First-principles data

At the DFT-PBE level, SnTiO3 (Imma) shows a calculated Eg^dir of 0.724 eV.

At the GFN1-xTB (tight binding) level, a sheet of WSSe shows a calculated Eg^dir of 2.127 eV.

According to DFT-PBE, 3C-SiC (F-43m) (+2% biaxial strain in the (001) plane) has a calculated Eg^dir of 4.452 eV. When unstrained SiC (cubic, F-43m) is measured, the smallest direct gap is 6.0 eV (300 K).

At the DFT-r2SCAN level, a 2D sheet of SnPtS4 (+1% uniaxial strain along the shortest lattice vector) shows a calculated Eg^dir of 1.964 eV.

At the WC level, HfWO5 (Pmn21) (at the lattice parameters of TiWO5) shows a calculated Eg^dir of 0.997 eV.

According to HSE06@PBE, InTaCl8 (P2) has a calculated Eg^dir of 4.200 eV.

According to HSE06@PBE, LiAuS (Fddd) has a calculated Eg^dir of 2.128 eV.

According to WC, Ca2SSe (P-6m2) has a calculated Eg^dir of 2.655 eV.